orthorhombic CsKCaBrI3 (space group Imm2) by r2SCAN meta-GGA → formation energy -2.0 eV per atom